PBEsol gives BaSrZr2O6 in Pmm2, No. 25 a density ρ of 5.833 g/cm3, an average nearest-neighbour interatomic distance of 2.211 Å, an a-axis length of 4.150 Å, a lattice parameter b of 8.294 Å, a unit cell dimension c of 4.163 Å and a mean Zr-site bond distance (CN = 6) of 2.078 Å.
rev-vdW-DF2 predicts that Li2Co3F8 in R-3m, No. 166 has a density ρ of 3.796 g/cm3, an average nearest-neighbour interatomic distance of 2.004 Å, an a-axis length of 5.904 Å, a unit cell dimension c of 14.90 Å and a mean Co-site bond distance (CN = 6) of 2.036 Å.